First-principles data

Crystal, Space group, System, Functional, Quadrupole coupling eQVzz/h of ⁶⁹Ga [MHz], Field-gradient asymmetry η, Net spin on the atom (in its Voronoi cell) [electrons], Net s spin on the atom (in its PAW sphere) [electrons], Net p spin on the atom (in its PAW sphere) [electrons], Net d spin on the atom (in its PAW sphere) [electrons]
wurtzite gallium(III) nitride, P6₃mc, "missing nitrogen atom, charge 0, spin 1/2, about Cs symmetry, nucleus: Ga with 3 N at 1.95 to 2.00 Å, 3.16 Å from the atom with the most spin, mean of 2 alike", HSE06, 25.1, 0.41, 0.146, 0.036, 0.043, 0.009